compound, system, theory, remark, result
solid In(CH2tBu)2(acac) (CH2tBu has SMILES CC(C)(C)[CH2-]), "molecular crystal, space group P-1, 2 formula units per primitive cell", PBE0-D4//rev-vdW-DF2, the same calculation in rev-vdW-DF2 missed its lab check on differences between like compounds, "static sublimation energy without vibrational contributions 106.6 kJ mol⁻¹; ΔH_sub(298 K) 101.7 kJ mol⁻¹; change in D4 dispersion energy on sublimation (static, gas minus crystal) 117.6 kJ mol⁻¹"
the sublimation 1/2 Al2(C7H8NO)2(Me)4(s) → AlC9H14NO(g) (C7H8NO has SMILES CC([O-])c1ccccn1), "molecular crystal, space group P2/c, 2 formula units per primitive cell, hypothetical packing copied from the Ga analogue", PBE0-D4//rev-vdW-DF2, the same calculation in rev-vdW-DF2 missed its lab check on differences between like compounds, static sublimation energy without vibrational contributions 142.1 kJ mol⁻¹; Δ_subH at 298 K (approximated by static Δ_subE − 2RT) 137.1 kJ mol⁻¹
solid Ba(C13H22N)2 (C13H22N has SMILES Cc1c(C)c(CCN(C)C)[c-](C)c1C), "molecular crystal, space group R-3c, 6 formula units per primitive cell", r2SCAN+rVV10//rev-vdW-DF2, the same calculation in rev-vdW-DF2 missed its lab check on differences between like compounds, static sublimation energy without vibrational contributions 170.1 kJ mol⁻¹; Δ_subH at 298 K (approximated by static Δ_subE − 2RT) 165.2 kJ mol⁻¹
sublimation 1/2 Cu2(C15H28N3)2(s) → CuC15H28N3(g) (C15H28N3 has SMILES CN(C)C(=NC1CCCCC1)[N-]C1CCCCC1), "molecular crystal, space group P-1, 2 formula units per primitive cell", PBE0-D4//rev-vdW-DF2, the same calculation in rev-vdW-DF2 missed its lab check on differences between like compounds, static sublimation energy without vibrational contributions 304.1 kJ mol⁻¹; Δ_subH at 298 K (approximated by static Δ_subE − 2RT) 299.2 kJ mol⁻¹